According to r²SCAN, tetragonal Al1 Pd1 Zr6 [No. 139] has an E_f of -0.25 eV atom⁻¹.
At the r²SCAN level, cubic Mg3 Y1 [No. 221] shows an E_f of -0.07 eV atom⁻¹.
At the r2SCAN+U level, monoclinic Ba2 Np1 O6 U1 [No. 12] shows an E_f of -3.44 eV atom⁻¹.
At the r²SCAN level, rhombohedral Ca7 In10 [No. 166] shows an E_f of -0.46 eV atom⁻¹.